{"formula": "β-Si3N4(0001) with 6.0 NH2 and 6.0 NH per nm²", "case": "etch step (*N)2(*NH)SiCl + HF(g) → (*N)2SiClF···*NH2 (HF adding across the Si-N back bond (to *NH)), 1.50 nm² cell", "xc": "transition-state theory on RPBE//r2SCAN+rVV10", "remark": "r2SCAN+rVV10 missed its lab check on barriers", "log10 of the rate of crossing the barrier in s⁻¹ (from the gas at 1 Torr, per free site, 250 °C)": -11.6, "log10 of the rate of crossing the barrier in s⁻¹ (from the gas at 1 Torr, per free site, 600 °C)": -6.0, "log10 of the rate constant of crossing the barrier in s⁻¹ (from the adsorbed state, 25 °C)": -18.9, "log10 of the rate constant of crossing the barrier in s⁻¹ (from the adsorbed state, 250 °C)": -5.5, "log10 of the rate constant of crossing the barrier in s⁻¹ (from the adsorbed state, 600 °C)": 1.7}
{"formula": "(111) slab in vacuum with 5 cation layers cleaved from bulk cubic HfO₂ (space group P4̄3m)", "case": "both faces clean, not allowed to lower its symmetry", "xc": "r2SCAN+rVV10", "remark": "not checked against measurements; keeps its phase only while its symmetry is held", "mean bond length in cation layer 1 (counted from the face with the higher vacuum level) [Å]": 2.168, "mean bond length in cation layer 2 (counted from the face with the higher vacuum level) [Å]": 2.161, "mean bond length in cation layer 3 (counted from the face with the higher vacuum level) [Å]": 2.164, "mean bond length in cation layer 4 (counted from the face with the higher vacuum level) [Å]": 2.163, "mean bond length in cation layer 5 (counted from the face with the higher vacuum level) [Å]": 2.170}